DFT results

At the DFT (PBEsol) level, ordered Sc0.25Ga0.25Al0.5N in Cm, no. 8 shows a conduction-band effective mass of 0.29 m_e.
According to r2SCAN+SOC, ordered YTe0.75Se1.25 in Fmm2, no. 42 has an enthalpy of formation of -1.60 eV/atom.
At the PET-OMat-S (machine-learned potential) level, HfGa7 in Fm-3m, no. 225 shows an enthalpy of formation of -0.14 eV/atom.
At the DFT (r2SCAN) level, rock-salt SrO in Fm-3m (+1.6% biaxial strain in the (001) plane) shows a ρ of 4.894 g/cc, a mean nearest-neighbor separation of 2.559 Å, a minimum first-shell distance around O of 2.559 Å, a distance from oxygen to the furthest atom in its first coordination sphere of 2.621 Å and a strain perpendicular to the (001) plane of -0.823 %. Experiment gives unstrained SrO (Fm-3m) a density of 5.009 g/cm³ (298 K).
According to SevenNet-0 (machine-learned potential), ordered AlP0.6As0.2Sb0.2 in R3m, no. 160 has an average volume per atom of 22.9 A^3/atom.
At the MACE-MPA-0 (machine-learned potential) level, MnRh2Ga in Fm-3m, no. 225 (under uniaxial strain of -1.5% in the [001] direction) shows an E_strain of 1.476 meV atom⁻¹ and a uniaxial stress (tension positive) of -2.324 GPa.
At the PET-MAD-S 1.6 (machine-learned potential) level, WNbCSn in P-3m1, no. 164 shows an incompressibility of 162 GPa.
At the hybrid DFT (HSE06) level, SrScAu2Ga2 in P-3m1 (remark: without LO-TO splitting) shows an ω_max(Γ) of 222 cm-1.
At the hybrid DFT (HSE06) level, SnSi2 in I-4m2 (at 2 GPa) shows a computed minimum direct band gap of 0.825 eV.
At the DFT (PBEsol) level, calcium dioxide in Immm, no. 71 (biaxially strained by -0.75% in the (100) plane) (remark: without LO-TO splitting) shows an ω_max(Γ) of 906 cm-1.
According to r2SCAN+rVV10, Pb2PtS6 in C2/m, no. 12 has an enthalpy of formation of -0.31 eV/atom.
According to DFT (PBEsol), YGaO2S in P4mm, no. 99 has an incompressibility of 114 GPa.
At the DFT (r2SCAN) level, ordered MgSi1.5Ge0.5O5 in P-1, no. 2 shows a computed minimum direct band gap of 5.417 eV.
At the DFT (PBEsol) level, CuCNTe in R3m shows a conduction-band effective mass of 0.67 m_e.
At the DFT (PBEsol) level, ordered Hf0.5Ti0.5Se2 in P21, no. 4 shows an enthalpy of formation of -1.09 eV/atom.
At the hybrid DFT (HSE06) level, Pb4SnS5 in C2/m shows a ρ of 7.026 g/cc, a mean nearest-neighbor separation of 2.948 Å, a lattice parameter a of 13.93 Å, a b-axis lattice constant of 4.199 Å, a unit-cell edge length c of 10.29 Å and an angle between the a and c axes of the conventional cell of 119.5 °.